crystal & space group & case & theory & result \\
\hline
Al$_{2}$MgGeO$_{6}$ & C2/c, #15 & (010)-oriented surface, 10.2 Å film & DFT (PBEsol) & average nearest-neighbor distance ⟨d$_{NN}$⟩ 1.810 Å; z$_{max}$ − z$_{min}$ of the slab's atomic positions 8.623 Å; shortest interatomic distance d$_{min}$ 1.765 Å \\
BaI$_{4}$ & P$\bar{1}$, #2 & (100)-oriented surface, 17.2 Å film & HSE06 hybrid DFT & valence band maximum below the vacuum level 6.64 eV \\